Computed values

Task: estimate the r2SCAN result for BaZrO3 (Pm-3m) (cubic perovskite structure, in tension along [100], other stresses relaxed) (remark: past the first instability in r2SCAN).
Answer: volumetric strain at a tensile strain of 20% 12.9 %, volumetric strain at a tensile strain of 22.5% 14.7 %, volumetric strain at a tensile strain of 25% 16.5 % and volumetric strain at a tensile strain of 27.5% 18.3 %

Task: estimate the r2SCAN result for ZnTe (F-43m) (in tension along [111], other stresses relaxed).
Answer: volumetric strain at a tensile strain of 1% 0.5 %, volumetric strain at a tensile strain of 2.5% 1.4 %, volumetric strain at a tensile strain of 5% 3.0 %, volumetric strain at a tensile strain of 7.5% 4.6 %, volumetric strain at a tensile strain of 10% 6.4 % and volumetric strain at a tensile strain of 12.5% 8.5 %

Task: estimate the r2SCAN result for disilicon dinitride oxide (Si$_{2}$N$_{2}$O) (Cmc2$_{1}$, No. 36) (sinoite structure, axes c < b < a, uniaxial tension along [010], other stresses relaxed).
Answer: volumetric strain at a tensile strain of 15% 7.3 %, volumetric strain at a tensile strain of 17.5% 8.1 %, volumetric strain at a tensile strain of 20% 8.9 %, volumetric strain at a tensile strain of 22.5% 9.5 %, volumetric strain at a tensile strain of 25% 10.2 % and volumetric strain at a tensile strain of 27.5% 10.9 %

Task: estimate the r2SCAN result for hafnium(IV) carbide (HfC) (Fm-3m, No. 225) (under uniaxial tension along [110], all other stress components relaxed) (remark: past the first instability in r2SCAN).
Answer: volumetric strain at a tensile strain of 32.5% 21.2 % and volumetric strain at a tensile strain of 35% 22.5 %

Task: estimate the r2SCAN result for BeTe (F-43m) (in shear on (111) along [11-2], other stresses relaxed).
Answer: relative volume change at 42% shear strain -2.2 % and relative volume change at 45.5% shear strain -2.2 %

Task: estimate the r2SCAN result for copper monoiodide (CuI) (F-43m, No. 216) (under uniaxial tension along [100], all other stress components relaxed) (remark: past the first instability in r2SCAN).
Answer: volumetric strain at a tensile strain of 45% 17.9 %, volumetric strain at a tensile strain of 47.5% 19.5 %, volumetric strain at a tensile strain of 50% 21.3 %, volumetric strain at a tensile strain of 52.5% 23.1 %, volumetric strain at a tensile strain of 55% 24.9 % and volumetric strain at a tensile strain of 57.5% 26.9 %

Q: What does r2SCAN give for CoAl (Pm-3m) (in uniaxial strain normal to (110), lateral lattice held) (remark: run without spin, though a magnetic state lies lower at the highest stress)?
A: The volumetric strain at a tensile strain of 1.2% is 1.2 %, the volumetric strain at a tensile strain of 3% is 3.0 %, the volumetric strain at a tensile strain of 6% is 6.0 %, the volumetric strain at a tensile strain of 9% is 9.0 % and the volumetric strain at a tensile strain of 12% is 12.0 %.

Task: estimate the r2SCAN result for elemental ruthenium (Ru) (Fm-3m, No. 225) ([110] compression with full transverse and shear relaxation) (remark: past the first instability in r2SCAN).
Answer: ΔV/V$_{0}$ at a compressive strain of 8% -4.0 %, ΔV/V$_{0}$ at a compressive strain of 10% -4.8 %, ΔV/V$_{0}$ at a compressive strain of 12% -5.3 %, ΔV/V$_{0}$ at a compressive strain of 14% -5.5 %, ΔV/V$_{0}$ at a compressive strain of 14.7% -4.9 % and ΔV/V$_{0}$ at a compressive strain of 15.4% -4.3 %

Q: What does r2SCAN give for an ordered alloy formed by replacing 1 out of every 8 P atoms with As in indium monophosphide (InP) (F-43m, No. 216) (neutral In$_{8}$P$_{7}$As supercell, space group F-43m, (111)[11-2] shear, all other stress components relaxed)?
A: The relative volume change at 1.4% shear strain is 0.0 %, the relative volume change at 3.5% shear strain is 0.0 %, the relative volume change at 7% shear strain is -0.1 %, the relative volume change at 10.5% shear strain is -0.3 %, the relative volume change at 14% shear strain is -0.6 % and the relative volume change at 17.5% shear strain is -1.0 %.

Q: What does r2SCAN give for aluminium arsenide (AlAs) (F-43m, No. 216) (under uniaxial strain perpendicular to (110), in-plane lattice parameters fixed)?
A: The volumetric strain at a tensile strain of 18% is 18.0 %, the volumetric strain at a tensile strain of 21% is 21.0 %, the volumetric strain at a tensile strain of 24% is 24.0 %, the volumetric strain at a tensile strain of 27% is 27.0 %, the volumetric strain at a tensile strain of 30% is 30.0 % and the volumetric strain at a tensile strain of 33% is 33.0 %.

Task: estimate the r2SCAN result for GeTe (R3m) (polar rhombohedral structure, in compression along [0001], other stresses relaxed) (remark: past the first instability in r2SCAN).
Answer: ΔV/V$_{0}$ at a compressive strain of 20% -10.2 %, ΔV/V$_{0}$ at a compressive strain of 22% -10.8 %, ΔV/V$_{0}$ at a compressive strain of 24% -11.6 %, ΔV/V$_{0}$ at a compressive strain of 26% -12.5 %, ΔV/V$_{0}$ at a compressive strain of 28% -13.2 % and ΔV/V$_{0}$ at a compressive strain of 30% -14.0 %

Q: What does r2SCAN give for carborundum (SiC) (F-43m, No. 216) ([100] compression with full transverse and shear relaxation)?
A: The ΔV/V$_{0}$ at a compressive strain of 0.8% is -0.4 %, the ΔV/V$_{0}$ at a compressive strain of 2% is -1.0 %, the ΔV/V$_{0}$ at a compressive strain of 4% is -1.9 %, the ΔV/V$_{0}$ at a compressive strain of 6% is -2.8 %, the ΔV/V$_{0}$ at a compressive strain of 8% is -3.6 % and the ΔV/V$_{0}$ at a compressive strain of 10% is -4.4 %.

Task: estimate the r2SCAN result for BeO (P63mc) (wurtzite structure, in shear on (10-10) along [-12-10], other stresses relaxed).
Answer: relative volume change at 21% shear strain 0.0 %, relative volume change at 24.5% shear strain -0.1 %, relative volume change at 28% shear strain -0.4 %, relative volume change at 31.5% shear strain -0.7 % and relative volume change at 35% shear strain -1.2 %